Simulation summary

AsGaO3 (R3m); HSE; conduction-band effective mass 0.36 mₑ
Cu2S4SiSr (I-42m); GGA-PBEsol (remark: doubtful); conduction-band effective mass 0.50 mₑ
CaClI3Rb2 (Immm); EV93; conduction-band effective mass 0.39 mₑ
Al3O6Y (R-3); r²SCAN; conduction-band effective mass 0.46 mₑ
LaLi2NaP2 (P-3m1); LDA (VWN); conduction-band effective mass 0.42 mₑ
AgGaP2S6 (C2); optB88-vdW; conduction-band effective mass 0.32 mₑ
HfO6SnZn2 (P2_1/c); r²SCAN+D3(BJ); conduction-band effective mass 0.29 mₑ
Al3As3BiGa (Pmm2); r²SCAN; conduction-band effective mass 0.10 mₑ
Na4AgF4Br (Cm); r²SCAN; conduction-band effective mass 0.53 mₑ
As2Ba3N8O6P4 (P-1); r²SCAN; conduction-band effective mass 0.69 mₑ
S4TeZr (P2/m); r²SCAN+rVV10 (remark: doubtful); conduction-band effective mass 0.50 mₑ
Mg3SSeTe (Imm2); MVS; conduction-band effective mass 0.32 mₑ
Bi2S4Sr (Cmcm); r²SCAN; conduction-band effective mass 0.25 mₑ
Ba2NPSr (P4/mmm); HISS+SOC; conduction-band effective mass 0.24 mₑ
GeSe3Sn2 (P3m1); r²SCAN; conduction-band effective mass 0.24 mₑ
KNaNb2O6 (R3m); GGA-PBEsol; conduction-band effective mass 0.67 mₑ